- cubic PdCu4Bi (F-43m): DFT-HSE06 electronic DOS in a window of about ±0.2 eV centered on the Fermi energy 0.335 states/eV per atom